LiSr2AgP2 (P-6m2), in the LiBa2AgP2 lattice by AM05 → modulus of rigidity (Hill average) 27.06 GPa, Hill-averaged Young's modulus 63.48 GPa, c11 85.69 GPa, c12 23.08 GPa, c13 6.95 GPa
Sc3Zr3MnSb2 (P-62m) by PET-OMat-S (machine-learned potential) → modulus of rigidity (Hill average) 37.34 GPa, Hill-averaged Young's modulus 97.54 GPa, c11 137.8 GPa, c12 63.87 GPa, c13 67.77 GPa, c33 93.55 GPa